First-principles data

MGGAC run on Na₂MnF₆ in C2/m, #12, fixed Ag₂MnF₆ cell finished: net spin moment = 0.3 μB/atom
PET-MAD-S 1.6 (machine-learned potential) run on V₅Zn₂Al in I4/mmm, #139 (remark: without LO-TO splitting) finished: highest optical phonon frequency at Γ = 407 cm-1
r2SCAN run on Ni4Al3 in I4/mmm finished: density of states N(E) averaged over approximately EF ± 0.2 eV = 0.587 states/eV per atom
r2SCAN run on HfOSe in P4/nmm, #129, under biaxial strain of -2.25% in the (110) plane finished: strain energy per atom = 14.21 meV per atom, mean in-plane stress (negative in compression) = -7.178 GPa
r2SCAN+D3(BJ) run on Cs₃TeO₃F₃ in R3, #146 (remark: doubtful: it includes the strain energy of another functional's geometry) finished: E_form = -2.2 eV atom⁻¹
r2SCAN+D3(BJ) run on AlGeS₃ in P3̄1m, #162, fixed InGeS₃ cell finished: average nearest-neighbour interatomic distance = 2.324 Å, average distance from the Al site to its 6 nearest neighbors = 2.515 Å
r2SCAN run on Nb₅Mo in P4/mmm, #123 finished: lattice parameter along the a axis = 3.262 Å, unit-cell parameter c = 9.881 Å, ρ = 8.852 g/cm³, average nearest-neighbour interatomic distance = 2.814 Å, minimum distance from Mo to its nearest neighbors = 2.793 Å, longest center-to-vertex distance in the Mo coordination polyhedron = 2.793 Å
WC run on Ta₇In in Cmmm, #65, at 3 GPa finished: density of states N(E) averaged over approximately EF ± 0.2 eV = 0.784 states/eV per atom
r2SCAN run on Cd₅HgSe₄Te₂ in P3m1, #156 finished: atomic volume = 31 A^3/atom
TPSS run on W3Pt in Pm-3n, on the lattice of Nb3Pt finished: density of states N(E) averaged over approximately EF ± 0.2 eV = 1.041 states/eV per atom
PET-MAD-S 1.6 (machine-learned potential) run on CaYLi₂Sn₂ in P3̄m1, #164 finished: atomic volume = 24 A^3/atom
optB88-vdW run on Pb₈S₅SeTe₂ in P2/m, #10 (remark: doubtful) finished: CBM effective mass = 0.15 m₀
LDA run on Ni₂PdSn₂ in P3m1, #156, under biaxial strain of +0.5% in the (0001) plane finished: density of states N(E) averaged over approximately EF ± 0.2 eV = 0.458 states/eV per atom
AM05 run on InSnO₃ in P3̄1m, #162 finished: CBM effective mass = 0.19 m₀
PBEsol run on GaScO₃ in R3m, #160 finished: CBM effective mass = 0.28 m₀
r2SCAN run on CdHg₃Zn₄Se₈ in P3m1, #156, under biaxial strain of -1.6% in the (101̄0) plane finished: calculated band-gap energy = 0.2 eV
r2SCAN+SOC run on Zr₂S in P6₃/mmc, #194, at 5 GPa finished: atomic volume = 20 A^3/atom
r2SCAN run on Rh4Sb4SeS3 in R3, -1.5% biaxial strain in the (0001) plane finished: CBM effective mass = 2.57 m₀
r2SCAN+D3(BJ) run on C8O4Te2 in Pnnm, +2% biaxial strain in the (001) plane (remark: without LO-TO splitting) finished: highest optical phonon frequency at Γ = 1829 cm-1
r2SCAN run on potassium antimony hexafluoride in Fm3̄m, #225, uniaxially strained by +1.5% along [001] finished: strain energy per atom = 0.252 meV per atom, applied uniaxial stress (σ > 0 for tension) = 0.620 GPa
MACE-MPA-0 (machine-learned potential) run on ZrCo₅NiGe₆ in Cmm2, #35 finished: E_form = -0.3 eV atom⁻¹
PBEsol run on Ag3CuAl2 in Amm2 finished: density of states N(E) averaged over approximately EF ± 0.2 eV = 0.261 states/eV per atom
RPA@r2SCAN run on CdO in F-43m finished: E_form = -1.2 eV atom⁻¹; vs experimental value: CdO (cubic, Fm-3m): formation enthalpy -258.4 kJ/mol, or -1.339 eV/atom (298 K)
LDA run on Nb₂Co₃Al in P4/mmm, #123 finished: density of states N(E) averaged over approximately EF ± 0.2 eV = 0.893 states/eV per atom
PBEsol run on Hf₂ZnAl in P4/mmm, #123 finished: lowest zone-center optical phonon frequency (negative if imaginary) = 91.41 cm-1
PBEsol run on MnCo₂Ni in I4̄m2, #119 finished: atomic volume = 10 A^3/atom
mTASK run on ZrNbFe₂P₂ in Pmn2₁, #31 (remark: doubtful: the average over energy may be far from the value at the Fermi level itself, and can even change the other way) finished: density of states N(E) averaged over approximately EF ± 0.4 eV = 0.531 states/eV per atom
r2SCAN-L run on SnAu2H8 in P-1, +0.8% uniaxial strain along [100] (remark: doubtful: the average over energy may be far from the value at the Fermi level itself, and can even change the other way) finished: density of states N(E) averaged over approximately EF ± 0.4 eV = 0.036 states/eV per atom
r2SCAN run on ordered NbSn₁.₅Ge₀.₅ in Fdd2, #43, uniaxially strained by -1.2% along [001] finished: calculated band-gap energy = 0.0 eV
PBEsol run on LaCa₆ in R3̄, #148 finished: ρ = 2.295 g/cm³, average nearest-neighbour interatomic distance = 3.672 Å, lattice parameter along the a axis = 16.09 Å, unit-cell parameter c = 3.672 Å, average distance from the La site to its 8 nearest neighbors = 3.693 Å
r2SCAN+D3(BJ) run on C₂₂H₂₄S₂ in P1̄, #2, at 1 GPa (remark: doubtful) finished: hole effective mass (harmonic mean over directions) = 2.357 m₀
r2SCAN run on Ca3HfTiO7 in I4mm, at 16 GPa finished: CBM effective mass = 0.65 m₀